{"compound": "zinc-blende GaAs", "space_group": "F-43m", "system": "Sn on Ga's site next to interstitial H, charge +1, spin 1/2, about C3v symmetry, nucleus: Ga with 4 As at 2.45 to 2.47 Å, 6.91 Å from the atom with the most spin, mean of 3 alike", "method": "HSE06 hybrid DFT", "remark": "this charge is never the stable one; the isotropic part lacks core polarization", "A_iso(⁶⁹Ga) [MHz]": 13.5, "b(⁶⁹Ga) (axial hf term, A∥ = a + 2b) [MHz]": 0.47}
{"compound": "wurtzite GaN", "space_group": "P63mc", "system": "Li on Ga's site next to a vacancy of N, charge 0, spin 1/2, about Cs symmetry, nucleus: Ga with 4 N at 1.93 to 1.98 Å, 3.09 Å from the atom with the most spin, mean of 2 alike", "method": "PBEsol on HSE06 geometries", "remark": "this charge is never the stable one; rough, as it's sensitive to the k-mesh; the isotropic part lacks core polarization", "A_iso(⁶⁹Ga) [MHz]": 36.3, "b(⁶⁹Ga) (axial hf term, A∥ = a + 2b) [MHz]": 2.22}
{"compound": "monoclinic Ga₂O₃", "system": "C-Fe pair (CO–FeGa), charge +3, spin 2, on the Ga site with 6 O at a mean 2.00 Å and the O site with 3 Ga at a mean 1.87 Å, about Cs symmetry, nucleus: Ga with 4 O at 1.79 to 1.92 Å, 2.8 Å from the atom with the most spin, mean of 2 alike", "method": "HSE06 hybrid DFT", "remark": "the isotropic part lacks core polarization", "A_iso(⁶⁹Ga) [MHz]": 1.36, "b(⁶⁹Ga) (axial hf term, A∥ = a + 2b) [MHz]": 0.73}